Simulation summary

Compound & System & Theory & Remark & ε(0/-1) − E$_{VBM}$ (monoclinic HfO$_{2}$) [eV] \\
\hline
O vacancy with 2 La substituting for 2 adjacent Hf near the monoclinic HfO$_{2}$(001)/amorphous SiO$_{2}$ interface & z = 0.2 Å into m-HfO$_{2}$, with z = 0 at interface 1 & HSE06 & one site in one model; one charge is only metastable; the defect moves or rebonds away from this site; this method missed its lab check & 5.83 \\